Calculated properties

Task: estimate the DFT-PBEsol result for AlIn6Sb7 (space group R3).
Answer: isotropic shear modulus μ (Hill approximation) 20.60 GPa, Hill-averaged Young's modulus 53.36 GPa, C11 74.86 GPa, C12 30.06 GPa, C13 25.65 GPa and C33 78.62 GPa

Q: What does PET-OMat-S (machine-learned potential) give for CrN2 (space group P63/mmc)?
A: The isotropic shear modulus μ (Hill approximation) is 240.0 GPa, the Hill-averaged Young's modulus is 583.2 GPa, the C11 is 557.8 GPa, the C12 is 193.3 GPa, the C13 is 152.7 GPa and the C33 is 1050 GPa.

Task: estimate the PET-MAD-S 1.6 (machine-learned potential) result for Rb2Si3Te5 (space group C2/m).
Answer: isotropic shear modulus μ (Hill approximation) 7.66 GPa, Hill-averaged Young's modulus 20.39 GPa, Voigt-Reuss-Hill Poisson ratio ν_VRH 0.331, longitudinal wave speed c_L in a polycrystal 2.663 km/s, speed of sound (shear waves, polycrystal) 1.340 km/s and Θ_D (elastic) 137.1 K

Q: What does PET-MAD-S 1.6 (machine-learned potential) give for ordered CdSe0.2Te0.8 (space group I-4)?
A: The isotropic shear modulus μ (Hill approximation) is 12.96 GPa, the Hill-averaged Young's modulus is 35.03 GPa, the C11 is 53.60 GPa, the C12 is 30.06 GPa, the C13 is 34.42 GPa and the C33 is 48.45 GPa.

Task: estimate the PET-MAD-S 1.6 (machine-learned potential) result for ilmenite cadmium metastannate (space group R-3).
Answer: isotropic shear modulus μ (Hill approximation) 49.72 GPa, Hill-averaged Young's modulus 134.5 GPa, C11 273.7 GPa, C12 145.3 GPa, C13 99.14 GPa and C33 182.7 GPa

Q: What does SevenNet-l3i5 (machine-learned potential) give for Ga2CS (space group I-42d)?
A: The isotropic shear modulus μ (Hill approximation) is 43.84 GPa, the Hill-averaged Young's modulus is 113.3 GPa, the C11 is 131.7 GPa, the C12 is 76.72 GPa, the C13 is 72.98 GPa and the C33 is 114.5 GPa.

Q: What does PET-OMAD-S (machine-learned potential) give for Ba2Ag4InGe3 (space group P-4m2) (on the lattice of Ba2Ag4InSn3)?
A: The isotropic shear modulus μ (Hill approximation) is 16.35 GPa, the Hill-averaged Young's modulus is 42.29 GPa, the C11 is 57.19 GPa, the C12 is 13.12 GPa, the C13 is 28.87 GPa and the C33 is 53.57 GPa.

Q: What does PET-MAD-S 1.6 (machine-learned potential) give for Bi4Ag2Mg2Sr3 (space group P-3m1)?
A: The isotropic shear modulus μ (Hill approximation) is 23.67 GPa, the Hill-averaged Young's modulus is 58.39 GPa, the C11 is 80.50 GPa, the C12 is 28.15 GPa, the C13 is 17.43 GPa and the C33 is 52.31 GPa.

Task: estimate the DFT-PBEsol result for In2ZnGeAs4 (space group I-42m) (in the unit cell of ZnIn2SnAs4).
Answer: isotropic shear modulus μ (Hill approximation) 29.76 GPa, Hill-averaged Young's modulus 73.75 GPa, C11 73.92 GPa, C12 32.83 GPa, C13 33.57 GPa and C33 76.35 GPa

Task: estimate the PET-OMat-S (machine-learned potential) result for CoRuV6 (space group Pm-3).
Answer: isotropic shear modulus μ (Hill approximation) 90.30 GPa, Hill-averaged Young's modulus 237.1 GPa, C11 378.5 GPa, C12 127.4 GPa, C44 72.25 GPa and Voigt-Reuss-Hill Poisson ratio ν_VRH 0.313

Task: estimate the MACE-MPA-0 (machine-learned potential) result for Ag3Ti4 (space group I4/mmm).
Answer: isotropic shear modulus μ (Hill approximation) 38.41 GPa, Hill-averaged Young's modulus 103.8 GPa, C11 193.1 GPa, C12 57.19 GPa, C13 100.2 GPa and C33 141.9 GPa

Task: estimate the MACE-MPA-0 (machine-learned potential) result for KAcCl4 (space group Fd-3m).
Answer: isotropic shear modulus μ (Hill approximation) 11.67 GPa, Hill-averaged Young's modulus 30.55 GPa, maximum phonon frequency at Γ (simulation cell) 249.5 cm-1, ΔE relative to the P4/mmm configuration 44.88 meV/atom, Voigt-Reuss-Hill Poisson ratio ν_VRH 0.309 and longitudinal wave speed c_L in a polycrystal 3.491 km/s

Q: What does MACE-MPA-0 (machine-learned potential) give for HfGd2N2S2 (space group I4/mmm)?
A: The isotropic shear modulus μ (Hill approximation) is 74.75 GPa, the Hill-averaged Young's modulus is 189.2 GPa, the C11 is 275.3 GPa, the C12 is 79.13 GPa, the C13 is 62.24 GPa and the C33 is 255.2 GPa.

Task: estimate the SevenNet-0 (machine-learned potential) result for Li3Co2Hf3 (space group P-62m) (remark: doubtful: it relaxed to a cell whose proportions differ from the given one's by over 8%).
Answer: isotropic shear modulus μ (Hill approximation) 17.65 GPa, Hill-averaged Young's modulus 49.47 GPa, C11 95.84 GPa, C12 63.49 GPa, C13 87.21 GPa and C33 132.9 GPa

Q: What does PET-OMAD-S (machine-learned potential) give for palladium monosilicide (space group C2/m) (in the unit cell of NiSi)?
A: The isotropic shear modulus μ (Hill approximation) is 74.01 GPa, the Hill-averaged Young's modulus is 210.1 GPa, the Voigt-Reuss-Hill Poisson ratio ν_VRH is 0.420, the longitudinal wave speed c_L in a polycrystal is 7.520 km/s, the speed of sound (shear waves, polycrystal) is 2.799 km/s and the Θ_D (elastic) is 415.2 K.

Task: estimate the PET-OMat-S (machine-learned potential) result for CrAl2TeO8 (space group Cmmm).
Answer: isotropic shear modulus μ (Hill approximation) 112.4 GPa, Hill-averaged Young's modulus 283.6 GPa, Voigt-Reuss-Hill Poisson ratio ν_VRH 0.262, longitudinal wave speed c_L in a polycrystal 8.341 km/s, speed of sound (shear waves, polycrystal) 4.739 km/s and Θ_D (elastic) 728.1 K

Task: estimate the PET-OMat-S (machine-learned potential) result for HgMn2C (space group R-3m).
Answer: isotropic shear modulus μ (Hill approximation) 52.48 GPa, Hill-averaged Young's modulus 134.5 GPa, C11 192.9 GPa, C12 63.74 GPa, C13 61.65 GPa and C33 164.4 GPa

Task: estimate the MACE-MPA-0 (machine-learned potential) result for Pt6NiMn (space group I4/mmm).
Answer: isotropic shear modulus μ (Hill approximation) 77.71 GPa, Hill-averaged Young's modulus 210.7 GPa, C11 315.1 GPa, C12 221.1 GPa, C13 201.4 GPa and C33 311.3 GPa

Task: estimate the PET-MAD-S 1.6 (machine-learned potential) result for InCd2AgSe4 (space group Cm).
Answer: isotropic shear modulus μ (Hill approximation) 12.53 GPa, Hill-averaged Young's modulus 34.34 GPa, Voigt-Reuss-Hill Poisson ratio ν_VRH 0.371, longitudinal wave speed c_L in a polycrystal 3.307 km/s, speed of sound (shear waves, polycrystal) 1.499 km/s and Θ_D (elastic) 164.9 K

Q: What does MACE-MPA-0 (machine-learned potential) give for Sr3Ru2S7 (space group I4/mmm)?
A: The isotropic shear modulus μ (Hill approximation) is 17.31 GPa, the Hill-averaged Young's modulus is 47.70 GPa, the C11 is 89.44 GPa, the C12 is 67.10 GPa, the C13 is 43.72 GPa and the C33 is 98.77 GPa.

Task: estimate the MACE-MPA-0 (machine-learned potential) result for Ni6TiGe6 (space group P6/mmm).
Answer: isotropic shear modulus μ (Hill approximation) 74.86 GPa, Hill-averaged Young's modulus 194.2 GPa, C11 241.3 GPa, C12 105.9 GPa, C13 100.7 GPa and C33 353.6 GPa

Task: estimate the PET-OMat-S (machine-learned potential) result for Cu2PdSi (space group Amm2).
Answer: isotropic shear modulus μ (Hill approximation) 47.69 GPa, Hill-averaged Young's modulus 128.9 GPa, energy relative to the I4/mmm phase 11.88 meV/atom, Voigt-Reuss-Hill Poisson ratio ν_VRH 0.351, longitudinal wave speed c_L in a polycrystal 4.998 km/s and speed of sound (shear waves, polycrystal) 2.393 km/s

Q: What does PET-MAD-S 1.6 (machine-learned potential) give for Cd4La4SiGe3 (space group C2)?
A: The isotropic shear modulus μ (Hill approximation) is 29.31 GPa, the Hill-averaged Young's modulus is 76.51 GPa, the Voigt-Reuss-Hill Poisson ratio ν_VRH is 0.305, the longitudinal wave speed c_L in a polycrystal is 3.934 km/s, the speed of sound (shear waves, polycrystal) is 2.083 km/s and the Θ_D (elastic) is 235.1 K.

Q: What does PET-OMAD-S (machine-learned potential) give for AuAgNa8Br6 (space group Immm)?
A: The isotropic shear modulus μ (Hill approximation) is 10.61 GPa, the Hill-averaged Young's modulus is 26.90 GPa, the Voigt-Reuss-Hill Poisson ratio ν_VRH is 0.268, the longitudinal wave speed c_L in a polycrystal is 2.972 km/s, the speed of sound (shear waves, polycrystal) is 1.673 km/s and the Θ_D (elastic) is 185.9 K.